Simulation summary

At the DFT-PBEsol level, Ga1 Pt2 Zr2 (C2/c) shows an electronic density of states near the Fermi level (within about 0.2 eV) of 0.768 states/eV per atom.

According to DFT-PBEsol, Al5 Ni4 Ru1 (P4/mmm) has a single-crystal elastic constant C33 of 257.6 GPa, a single-crystal elastic constant C44 of 121.8 GPa, a Hill-averaged Poisson ratio of 0.290, a polycrystalline P-wave velocity of 6.769 km s⁻¹, a polycrystalline shear wave velocity of 3.679 km s⁻¹ and a ΘD (elastic) of 532.8 K.

At the SevenNet-0 (machine-learned potential) level, B1 P2 Ru3 Sc3 (P-62m) shows a ΔHf of -1.09 eV/atom.

According to r2SCAN+D3(BJ), a sheet of HfSnSe4 (P21/m) (1 layer) has an energy of cleavage of 0.30 J/m2.

According to rev-vdW-DF2, a Co1 Ni2 Pt1(100) slab (I-4m2) (film thickness 9.0 Å) has an electron work function of 5.27 eV.

At the hybrid DFT (HSE06) level, vanadium replacing palladium in Al1 Pd1 (P2₁3) (3.12% V-doped) shows a DOS spin polarization near EF of 5.43 %, a cell spin magnetic moment of 3.345 μB and a largest on-site spin moment of 2.648 μB.

At the DFT (r2SCAN) level, BaSrScTiO6 (F-43m) (remark: doubtful: the cell and its end members may not have kept one structure) shows an E_mix (ref. Ba₂ScTiO₆ and Sr₂ScTiO₆, both Fm-3m) of 7.923 meV per atom.

At the DFT-PBEsol level, Al4 As3 Ga1 P2 (Imm2) shows a volume of 21.8 Å³ per atom.

According to TM, an ordered W₀.₅Mo₀.₅(111) slab (Fd-3m) (film thickness 3.6 Å) has an electron work function of 4.25 eV.

At the SevenNet-l3i5 (machine-learned potential) level, Bi3 O4 Se2 Y1 (Amm2) shows a volume of 18.9 Å³ per atom.

According to hybrid DFT (HSE06), a neutral selenium vacancy (V_{Se}) (site 2 of 4) in Cd2 S1 Se2 Zn1 (P3m1) (36-atom supercell) has a calculated largest Eg near the Fermi energy of 1.684 eV and a calculated gap between the highest occupied and lowest unoccupied levels of 1.684 eV.

According to DFT (LDA), a Li1 S2 Y1(101) slab (I4₁/amd) (film thickness 9.7 Å) has an ionization energy of 6.06 eV.

According to DFT (r2SCAN), chlorine replacing nitrogen (Cl_{N}) in In1 N1 Zr2 (P6₃/mmc) (1 in every 8 substituted) has a cell parameter a of 3.323 Å, a unit cell dimension c of 14.97 Å, a mean dopant-site bond length (CN = 6) of 2.474 Å and a per-atom volume change ΔV/V0 of 2.349 %.

According to DFT-PBEsol, TiV2Cr (P4/mmm) has a volume of 13.3 Å³ per atom.

According to vdW-DF-cx, the (010) surface of CdZn4Te5 (Cm) (8.7 Å film) has an E_vac − E_CBM of 3.42 eV.

According to DFT (r2SCAN), arsenic replacing oxygen (As_{O}) (site 2 of 3) in Ca3 Mg1 O4 (Pmmm) (1 in every 16 substituted) has a cell parameter a of 3.471 Å, a lattice parameter b of 4.702 Å, a unit cell dimension c of 6.828 Å, a mean dopant-site bond length (CN = 6) of 2.633 Å and a per-atom volume change ΔV/V0 of 9.207 %.